formula  space group  functional  result
Sr3In2As4  C2/c  r²SCAN+rVV10  elastic constant (C46) -5.3 GPa
triclinic La5MgIr3O16  P-1  r2SCAN meta-GGA  elastic constant (C45) 3.9 GPa; elastic constant (C46) -0.9 GPa; elastic constant (C56) 3.9 GPa
rhombohedral Sc3MnRh4  R-3m  r2SCAN meta-GGA  elastic constant (C11) 247 GPa; elastic constant (C12) 111 GPa; elastic constant (C13) 108 GPa; elastic constant (C33) 247 GPa; elastic constant (C44) 70.9 GPa; elastic constant (C14) 0.9 GPa
monoclinic Mn4OF8  Cc  r²SCAN+U  elastic constant (C11) 64.8 GPa; elastic constant (C12) 31.8 GPa; elastic constant (C13) 27.0 GPa; elastic constant (C22) 45.6 GPa; elastic constant (C23) 7.6 GPa; elastic constant (C33) 74.6 GPa